Simulation summary

According to r2SCAN on HSE06 geometries, V_{B} in cubic BN [F-43m, cubic] (charge -2, spin 1/2, about C3v symmetry, nucleus: B with 4 N at 1.56 Å, 3.83 Å from the atom with the most spin, mean of 3 alike) has a boron-11 quadrupole coupling constant (QCC) of 0.07 MHz and a Voronoi atomic spin population ρ of 0.004 electrons.